Crystal & Space group & Case & Method & Remark & Result \\
\hline
AgCaAsO₄ & I4̄ & (100) facet, 8.4 Å thick film & r²SCAN & - & VBM depth below vacuum 5.9 eV \\
Pt2NiAl3 & P4/mmm & - & r²SCAN & - & a 2.996 Å; c 9.049 Å; density 10.83 g/cm3; mean NN distance 2.580 Å; avg. distance from Pt to its 14 NNs 2.803 Å \\
Au2Pd3Sn2 & C2/m & (001) surface, 19.6 Å film & GGA-PBEsol & - & E_surf 1.0 J m⁻² \\
LaPdGaAl2 & Imm2 & (100) surface, 8.6 Å film & GGA-PBEsol & - & work function Φ 3.9 eV \\
GeSi₅ & P2/c & - & HSE & - & ΔEf 0.0 eV atom⁻¹ \\
CuRh₄ & I4/m & - & r²SCAN & - & density of states N(E) averaged over approximately EF ± 0.2 eV 1.117 states/eV per atom \\
In4Ga3As7 & P1 & neutral As vacancy (site 2 of 7), 28-atom cell, from the pure elements & HSE & doubtful: it includes the strain energy of another functional's geometry & formation energy 3.3 eV \\
BeAs₂ & C2/c & P atom occupying an As lattice site (P_As) (site 2 of 5), site fraction 1/16 & r²SCAN & - & a 10.66 Å; unit-cell edge length b 10.66 Å; c 8.331 Å; mean dopant–neighbour distance over the 4 closest atoms 2.276 Å; change in average atomic volume -1.085 % \\
Sn₈Pb₂SeSTe₈ & Cmmm & - & r²SCAN & - & density 6.560 g/cm3; mean NN distance 3.109 Å; a 6.298 Å; unit-cell edge length b 31.86 Å; c 6.297 Å; avg. distance from Se to its 6 NNs 3.128 Å \\
Ti₂ZrHfS₄Se₄ & C2/m & - & r2SCAN+D3(BJ) & - & compression modulus 37 GPa \\
MnCd₄S₅ & I4̄ & - & HSE & - & calculated max. energy gap near EF 1.961 eV; calculated occupied-unoccupied gap 1.961 eV; largest local spin magnetic moment μ_spin 4.452 μ_B \\
Bi₂Ga & I4/mmm & - & GGA-PBEsol & - & mean atomic volume 26 Å^3/atom \\
Bi₄ScMg₂Ba₂ & C2/m & (001) facet, 21.6 Å thick film & MACE-MPA-0 (machine-learned potential) & - & E_surf 0.3 J m⁻² \\
Ti10Ge3Si3 & Amm2 & neutral Ge-on-Ti antisite (next to 3 Ge, 3 Si and 2 Ti), 32-atom cell, from the pure elements & GGA-PBEsol & - & formation energy 2.0 eV \\
GaPdBaGe₂ & Fmm2 & - & GGA-PBEsol & - & mean atomic volume 21 Å^3/atom \\
Mg2Cd2S3Se & R3m & neutral Mg vacancy (next to 3 S and 1 Se), 32-atom cell & AK13 & doubtful: the moment doesn't fit the electron count, so bands are partly filled on this k-mesh & total spin magnetic moment of the cell 1.566 μ_B; largest local spin magnetic moment μ_spin 0.298 μ_B \\